## dried amorphous SiO₂ surface exposing strained Si sites (free OH density 1.4 nm⁻²), reaction SiH3Cl → SiH3* + Cl*, surface cell area 1.45 nm²
rev-vdW-DF2//r2SCAN+rVV10 results
remark: r2SCAN+rVV10 missed its lab check on barriers; one patch of a glass that a learned potential made; the slab has a lower form
ΔE‡ (from the adsorbed state): 0.60 eV
transition-state level, with the zero of energy at the separated reactants: 0.18 eV

## (100) silicon with a 2×1 dimer reconstruction and every dimer atom singly F-terminated, etch step (*Si)2(*SiF)SiF + CF2(g) → (*Si)2SiF-CF2-*SiF (CF2 inserting into the Si-Si dimer bond), cell area 1.18 nm²
RPBE//r2SCAN+rVV10 results
remark: r2SCAN+rVV10 missed its lab check on barriers; a barrierless path may exist
intrinsic activation barrier (referenced to the adsorbed reactants): 0.30 eV
transition-state energy minus the sum of the isolated reactant energies: 0.44 eV
backward barrier: 2.22 eV
ΔE‡_overall (maximum of Ej − Ei with state j after state i): 0.44 eV

## Si0.5Ge0.5(100), with OH on each dimer's Si and H on its Ge, on alternate sides of the row, reaction O-H* + Hf(NMe2)4 → O-Hf(NMe2)3* + HNMe2 (first ligand exchange), 1.22 nm² cell
r2SCAN+rVV10 results
remark: this method missed its lab check on barriers; no saddle was found; one random arrangement of the alloy
activation barrier relative to the start of the reaction pathway: 0.00 eV
overall energy barrier including desorption (largest rise from any state to a later one): 0.94 eV

## β-Si₃N₄(0001) surface terminated with 6.0 Si-H and 6.0 NH groups per nm², reaction BuSH → SBu* + H* (by S-H scission, opening one of the surface's Si-N bonds; BuSH = butanethiol), surface cell area 1.50 nm²
rev-vdW-DF2//r2SCAN+rVV10 results
remark: r2SCAN+rVV10 missed its lab check on barriers; a lower path may exist
ΔE‡ (from the adsorbed state): 1.83 eV
transition-state level, with the zero of energy at the separated reactants: 1.31 eV

## clean TiN(100), reaction RuCp2 → Ru(C5H5)* + C5H5* (RuCp2 = bis(cyclopentadienyl)ruthenium), surface cell area 1.16 nm²
optB88-vdW//r2SCAN+rVV10 results
remark: r2SCAN+rVV10 missed its lab check on barriers; a structure isn't fully relaxed
ΔE‡ (from the adsorbed state): 2.09 eV
transition-state level, with the zero of energy at the separated reactants: 1.34 eV

## bare amorphous HfO₂ surface, etch step CH2F2(g) → CH2F (on 1 Hf and 1 O) + F (on 1 Hf) (CH2F2 breaking its C-F bond), 1.19 nm² supercell
RPBE//r2SCAN+rVV10 results
remark: not checked against measurements; one patch of a glass that a learned potential made
ΔE‡ relative to the adsorbed state: 0.89 eV
relative energy of the transition state, with the separated reactants as zero: 0.63 eV
barrier height for the reverse reaction: 2.63 eV

## clean Ge(001)-(2×1) apart from the reaction site, reaction SiH2Cl* → SiH2* + Cl* (decomposition of an adsorbed fragment; the group's Cl moves to a surface Ge atom that is bonded to its site, and its Si atom bonds to a surface Ge atom that is bonded to its site) at neighbouring atoms of two dimers in one row (Ge-SiH2Cl and Ge-Cl), 2.56 nm² supercell
HSE06-D3(BJ)//r2SCAN+rVV10 results
remark: r2SCAN+rVV10 missed its lab check on barriers
forward activation energy: 0.69 eV
reverse activation barrier Ea(rev): 0.46 eV

## fluorinated α-Al2O3(0001), with 10.2 F per nm², ligand transfer F* + SiCl2(CH3)2 → Cl* + SiFCl(CH3)2, which hands Cl to a top Al atom (originally bonded to 2 O and 2 F), 1.37 nm² cell
ωB97M-V//r2SCAN+rVV10 results
remark: r2SCAN+rVV10 missed its lab check on barriers; the starting site has a lower form
ΔE‡ relative to the adsorbed state: 0.53 eV
relative energy of the transition state, with the separated reactants as zero: -0.18 eV
reverse barrier from the adsorbed products: 0.61 eV
overall barrier including desorption (largest rise from any state to a later one): 0.53 eV